{"formula": "tetragonal ScGa₁₁Al₄P₁₆", "sg": "#121", "xc": "r2SCANh", "energy of formation [eV per atom]": -0.62}
{"formula": "NdB", "sg": "Cmcm", "xc": "vdW-DF3-opt2", "energy of formation [eV per atom]": -0.34}
{"formula": "monoclinic K₂Bi₈Se₁₃", "sg": "#12", "xc": "hybrid DFT (HSE06)", "theoretical band gap [eV]": 1.30, "observed": "K2Bi8Se13 (β, P21/m): band gap = 0.59 eV (298 K)"}
{"formula": "BaAuSb", "sg": "P63/mmc", "case": "(10-12) surface", "xc": "DFT (r2SCAN)", "work function [eV]": 3.34}
{"formula": "tetragonal Ag₂InBS₄", "sg": "#82", "xc": "DFT (r2SCAN)", "shear modulus [GPa]": 18, "Young's modulus [GPa]": 49}
{"formula": "orthorhombic strontium orthosilicate", "sg": "#62", "xc": "DFT (r2SCAN)", "density [g/cm³]": 3.96, "energy above competing phases [meV/atom]": 52, "cohesive energy [eV/atom]": 6.03, "observed": "density = 4.5 g/cm³ (orthorhombic, 298 K)"}
{"formula": "orthorhombic Sc₂Ni₃P₄ (111)", "sg": "#64", "case": "non-spin-polarized", "xc": "DFT (r2SCAN)", "surface energy [J/m²]": 0.90}
{"formula": "tetragonal Fe₆AlGe", "sg": "#123", "xc": "DFT (r2SCAN)", "energy of formation [eV per atom]": -0.03}